Simulation summary

SnGe2SiO8 [#71] / PBE / V/N 10.1 Å³/atom
Al3As2Sb [I-4m2], on the lattice of Ga3As2Sb / LDA / calculated band gap 1.22 eV
SnSi3Ge4 [P-43m], -2.25% biaxial strain in the (111) plane / GW (G₀W₀@PBE) / calculated band gap 0.42 eV
WMo3O12 [#6], under biaxial strain of +4.5% in the (001) plane / rev-vdW-DF2 / longest Mo bond length in the first coordination shell 2.284 Å / εzz (z normal to the (001) plane) -5.956 %
half-Heusler VNiAs [F-43m] / PBE / mean density of states in a window of roughly ±0.2 eV centred on EF 0.937 states/eV per atom / mean magnitude of the group velocity on the Fermi surface 1.395 10⁵ m/s / spin polarization near EF 80.54 % / maximum atom-resolved spin moment 1.657 Bohr magnetons
Sr2RuO2S2 [#44], under biaxial strain of -1% in the (001) plane / SevenNet-l3i5 (machine-learned potential) / V/N 18.2 Å³/atom
PtSSe [#12], -2.4% equibiaxial strain in (001), other strain components zero / LDA / energy relative to the unstrained structure 17.49 meV/atom / avg. in-plane stress (+ = tension) -6.919 GPa
wurtzite AlAs [P63mc] / PBE0 / calculated band gap 3.05 eV [measured: AlAs (phase not stated): band gap = 2.22 eV (77 K, indirect)]
Al3AsSb2 [#156], under biaxial strain of -1% in the (10-10) plane / PBEsol / V/N 26.8 Å³/atom
Ni4CuIn5 [#83] / vdW-DF / heat of formation 0.11 eV per atom
Na2BiSbO4 [P1] / MACE-MPA-0+D3(BJ) (machine-learned potential) / polycrystalline transverse sound velocity 2.098 km s⁻¹ / elastic Debye temperature θD 280.6 K
CSiO4 [#173] / SevenNet-0 (machine-learned potential) / V/N 12.0 Å³/atom
Bi2Se3 [#62], under biaxial strain of -0.8% in the (010) plane / GFN1-xTB (tight binding) / energy relative to the unstrained structure 0.969 meV/atom / avg. in-plane stress (+ = tension) -0.769 GPa
RuP2 [Pnnm], on the lattice of RuAs2 / PBE / mean nearest-neighbor separation 2.448 Å / average distance from the P site to its 4 nearest neighbors 2.481 Å
β-Ge3N4 [#176], under biaxial strain of +1% in the (0001) plane / PET-OMat-S (machine-learned potential) / V/N 12.9 Å³/atom
chalcopyrite MgSiN2 / PBEsol / lattice parameter along the a axis 4.609 Å / unit cell dimension c 7.994 Å / crystal density 3.146 g cm⁻³ / mean nearest-neighbor separation 1.840 Å [measured: MgSiN2 (Pna21): density = 3.12 g/cm³ (X-ray density, X-ray powder diffraction)]